{"compound": "Ni₉InSb₂", "space_group": "P-3m1, #164", "method": "BEEF-vdW", "E_form [eV per atom]": -0.14}
{"compound": "SrRuSi3", "space_group": "I4mm", "method": "LAK", "E_form [eV per atom]": -0.35}
{"compound": "Zr₂MoAu", "space_group": "P4/mmm, #123", "method": "mBEEF", "E_form [eV per atom]": -0.44}
{"compound": "CdInAsS", "space_group": "R3m, #160", "method": "RPA@r2SCAN", "E_form [eV per atom]": -0.56}
{"compound": "PdPt₄Ag₄", "space_group": "I4/mmm, #139", "method": "PBEsol", "E_form [eV per atom]": 0.02}
{"compound": "PbSn₂ZnTe₄", "space_group": "C2/m, #12", "method": "LDA", "E_form [eV per atom]": -0.24}
{"compound": "MgSc2O", "space_group": "R3m", "method": "RPA@PBEsol", "remark": "doubtful: it includes the strain energy of another functional's geometry", "E_form [eV per atom]": -1.49}
{"compound": "YCd₂AsO₆", "space_group": "R3, #146", "method": "SevenNet-l3i5+D3(BJ) (machine-learned potential)", "E_form [eV per atom]": -1.81}
{"compound": "TlAlPAs", "space_group": "P-4m2, #115", "method": "SCAN", "remark": "doubtful: it includes the strain energy of another functional's geometry", "E_form [eV per atom]": -0.24}
{"compound": "Ba3B2Hf3O12", "space_group": "P-62m", "method": "PBEsol", "remark": "doubtful: two programs disagree under PBEsol", "E_form [eV per atom]": -3.20}
{"compound": "TeSe3O8", "space_group": "C2", "method": "MS-B86bl", "E_form [eV per atom]": -0.63}
{"compound": "La₃AlS", "space_group": "Pm-3m, #221", "method": "LDA", "E_form [eV per atom]": -0.80}
{"compound": "Pb3Zn2S3Te2", "space_group": "R3m", "method": "MACE-MPA-0 (machine-learned potential)", "E_form [eV per atom]": -0.38}
{"compound": "ordered MoAs₁.₇₅P₀.₂₅", "space_group": "P3m1, #156", "method": "LDA", "remark": "doubtful: it includes the strain energy of another functional's geometry", "E_form [eV per atom]": -0.24}
{"compound": "Nb₂N", "space_group": "Pnnm, #58", "method": "HSE06", "remark": "doubtful: it includes the strain energy of another functional's geometry", "E_form [eV per atom]": -1.01, "measured": "Nb2N (phase not stated): formation enthalpy = -61.1 kcal/mol, or -0.883 eV/atom (298 K)"}
{"compound": "TaAu₅", "space_group": "P-62m, #189", "method": "r2SCAN+SOC", "E_form [eV per atom]": -0.05}
{"compound": "La₄N₃", "space_group": "Pm-3m, #221", "method": "PBEsol", "E_form [eV per atom]": -1.18}
{"compound": "Pb₃Sn₂ZnTe₆", "space_group": "C2/m, #12", "method": "MACE-MPA-0 (machine-learned potential)", "E_form [eV per atom]": -0.33}
{"compound": "Mg3Mn2HgS6", "space_group": "P3m1", "method": "PET-OMat-S (machine-learned potential)", "remark": "not the ground state", "E_form [eV per atom]": -0.91}
{"compound": "BaCdAl₂Si", "space_group": "Imm2, #44", "method": "LDA", "remark": "doubtful: it includes the strain energy of another functional's geometry", "E_form [eV per atom]": -0.29}
{"compound": "IrSi₂", "space_group": "I4/mcm, #140", "method": "r2SCAN+rVV10", "E_form [eV per atom]": -0.34}
{"compound": "Zr₃RuZn₂", "space_group": "P4/mmm, #123", "method": "PET-OMat-S (machine-learned potential)", "E_form [eV per atom]": -0.39}
{"compound": "ordered Sn₀.₁Ge₀.₃Si₀.₆", "space_group": "I-4m2, #119", "method": "optB86b-vdW", "remark": "doubtful: it includes the strain energy of another functional's geometry", "E_form [eV per atom]": 0.07}
{"compound": "ScTiPt₂", "space_group": "Pmma, #51", "method": "LDA", "remark": "doubtful: it includes the strain energy of another functional's geometry", "E_form [eV per atom]": -1.06}
{"compound": "Sc2ZrIn", "space_group": "P4/mmm", "method": "revTPSS", "remark": "doubtful: it includes the strain energy of another functional's geometry", "E_form [eV per atom]": -0.28}
{"compound": "MnPtSe₄", "space_group": "P-1, #2", "method": "LDA", "remark": "doubtful: it includes the strain energy of another functional's geometry", "E_form [eV per atom]": -0.28}
{"compound": "BeZnPb2SbPAs2", "space_group": "P1", "method": "r2SCAN+SOC", "E_form [eV per atom]": -0.05}
{"compound": "CsCuS", "space_group": "Cmcm, #63", "method": "AM05", "E_form [eV per atom]": -0.74}
{"compound": "ordered Ba₀.₇₅Ca₀.₂₅O", "space_group": "Cmmm, #65", "method": "r2SCAN+D3(BJ)", "E_form [eV per atom]": -2.85}
{"compound": "Ti2MoNi", "space_group": "Fm-3m", "method": "LDA", "E_form [eV per atom]": -0.31}
{"compound": "HfPdIn", "space_group": "Cmcm, #63", "method": "r²SCAN", "E_form [eV per atom]": -0.54}
{"compound": "BaHBr₂", "space_group": "P2/m, #10", "method": "N12", "E_form [eV per atom]": -1.62}